- PdPt3Cu2(10-10) (P-3m1, #164), terminated by Pt (out of PtCu) over Cu (out of PtCu) and PdPt: r2SCAN outer atoms move out from slab middle (Pt) -0.25 Å
- SrPtAs(10-10) (P63/mmc, #194), terminated by half a plane of Sr over PtAs: r2SCAN outer atoms move out from slab middle (Sr) -0.36 Å
- MgCd3S4 (P-43m), (100) surface, ending in half a plane of Cd over 2 S: r2SCAN+rVV10 outer atoms move out from slab middle (Cd) -1.18 Å
- CdZnTe2(11-20) (R3m, #160), terminated by CdZnTe2 over CdZnTe2: r2SCAN+rVV10 outer atoms move out from slab middle (Zn) -0.67 Å, outer atoms move out from slab middle (Cd) -0.47 Å
- Cs3NpO2Cl4(11-1) (C2/c, #15), terminated by Cs2Cl over 2 Cl: r2SCAN+rVV10 outer atoms move out from slab middle (Cs) -0.11 Å, outer atoms move out from slab middle (Cl) -0.09 Å
- Sr2Au4Ge3Si(001) (P-4m2, #115), terminated by half a plane of Au over Ge: r2SCAN outer atoms move out from slab middle (Au) -0.51 Å
- Ba5Mg2(110) (Ibam, #72), terminated by Ba over Mg: r2SCAN outer atoms move out from slab middle (Ba) 0.02 Å
- SrBr2·H2O (Pnma), (100) surface, ending in Br over BrH: r2SCAN outer atoms move out from slab middle (Br) -0.01 Å
- Ba2MnSi2O7 (C2/c), (010) surface, ending in 2 Ba over 2 O: r2SCAN+U outer atoms move out from slab middle (Ba) -0.37 Å
- Hf2InN(10-10) (P63/mmc, #194), terminated by In (out of Hf2In) over 2 Hf (out of Hf2In) and 2 N: r2SCAN outer atoms move out from slab middle (In) -0.06 Å
- SrP3(20-1) (C2/m, #12), terminated by Sr over Sr and 6 P: r2SCAN outer atoms move out from slab middle (Sr) -0.40 Å
- Ba3Fe2PtO9 (C2/m), (20-1) surface, ending in half a plane of BaO over FeO2, BaO and PtO2: r2SCAN outer atoms move out from slab middle (Ba) -0.01 Å, outer atoms move out from slab middle (O) 0.38 Å
- MnSc2O4 (Fd-3m), (100) surface, ending in half a plane of Mn over 2 O: r2SCAN+U outer atoms move out from slab middle (Mn) -0.72 Å
- NbPtGe (Pnma), (100) surface, ending in Nb over Pt: r2SCAN outer atoms move out from slab middle (Nb) -0.61 Å
- UPb(112) (I41/amd, #141), terminated by UPb over UPb: r2SCAN outer atoms move out from slab middle (Pb) -0.06 Å
- Ru2P(100) (Pnma, #62), terminated by half a plane of P over Ru: r2SCAN outer atoms move out from slab middle (P) -0.30 Å
- Hf2TiS6(20-1) (C2/m, #12), terminated by 3 S over Hf2Ti: r2SCAN+rVV10 outer atoms move out from slab middle (S) 0.01 Å
- Pb9O4Br10(110) (P4/n, #85), terminated by half a plane of PbBr over Br: r2SCAN+rVV10 outer atoms move out from slab middle (Pb) -0.49 Å, outer atoms move out from slab middle (Br) 0.44 Å
- SrGe2B2O8(001) (Pnma, #62), terminated by Ge2O2 over O: r2SCAN outer atoms move out from slab middle (O) 0.41 Å, outer atoms move out from slab middle (Ge) -0.83 Å
- Co2Ni (Cmcm), (110) surface, ending in half a plane of Co over CoNi: r2SCAN outer atoms move out from slab middle (Co) -0.14 Å
- BiInO2(10-11) (P63/mmc, #194), terminated by half a plane of In over O: r2SCAN outer atoms move out from slab middle (In) 0.00 Å
- Mg2SeS (R-3m), (10-17) surface, ending in half a plane of Se over Mg: r2SCAN outer atoms move out from slab middle (Se) 0.33 Å
- ScGeO(100) (P4/nmm, #129), terminated by half a plane of ScGeO over ScGeO: r2SCAN outer atoms move out from slab middle (Sc) -0.22 Å, outer atoms move out from slab middle (Ge) -0.11 Å, outer atoms move out from slab middle (O) -0.11 Å
- Co2C(010) (Pnnm, #58), terminated by Co over C: r2SCAN outer atoms move out from slab middle (Co) -0.20 Å
- ScMnAsO(102) (P4/nmm, #129), terminated by MnO over As: r2SCAN outer atoms move out from slab middle (Mn) 0.41 Å, outer atoms move out from slab middle (O) -0.22 Å
- TlCdBr3 (Pnma), (001) surface, ending in Br over Tl: r2SCAN+rVV10 outer atoms move out from slab middle (Br) -0.03 Å
- IrSiTe(001) (P21/c, #14), terminated by Te over Si: r2SCAN outer atoms move out from slab middle (Te) 0.08 Å
- BaSr2SnO (P4/mmm), (110) surface, ending in half a plane of Sr over BaSnO: r2SCAN+rVV10 outer atoms move out from slab middle (Sr) -0.52 Å
- La3Cr2N6(001) (I4/mmm, #139), terminated by N over La: r2SCAN outer atoms move out from slab middle (N) -0.02 Å
- GdRu2Ge2(103) (I4/mmm, #139), terminated by Ru over Ge: r2SCAN outer atoms move out from slab middle (Ru) -0.15 Å
- Nb4VSi3(101) (I4/mcm, #140), terminated by Nb over Si: r2SCAN outer atoms move out from slab middle (Nb) -0.31 Å
- UPdGe(101) (Pnma, #62), terminated by PdGe over U2PdGe: r2SCAN outer atoms move out from slab middle (Pd) -0.34 Å, outer atoms move out from slab middle (Ge) -0.16 Å